DFT results

* Rh [Fm-3m], randomly placed Ru atoms on Rh sites, 5.8 per 100 lattice sites: PBEsol shortest distance from Ru to the nearest Ru 2.61 Å, shortest distance from Ru to the nearest Rh 2.63 Å, shortest distance from Rh to the nearest Rh 2.63 Å